Simulation summary

Sc/V-codoped Hf0.5Zr0.5O2 in the antipolar Pbca phase, 9.38 cation% Sc and 9.38 cation% V, zero external stress, random alloy modelled by one Hf13Zr13Sc3V3O64 SQS by HSE06 on r²SCAN+rVV10 geometries (remark: not checked against measurements) -> highest filled level relative to the polar Pca21 phase's (aligned at the anions) -0.07 eV, lowest empty level relative to the polar Pca21 phase's (aligned at the anions) 0.02 eV
Hf0.75Zr0.25O2:Ga (6.25 cat%) in the monoclinic P21/c phase with compensating V_O on 1.56% of sites, zero external stress, random alloy modelled by one Hf23Zr7Ga2O63 SQS by HSE06 on r²SCAN+rVV10 geometries (remark: not checked against measurements) -> highest filled level relative to the polar Pca21 phase's (aligned at the anions) 0.05 eV, lowest empty level relative to the polar Pca21 phase's (aligned at the anions) 0.23 eV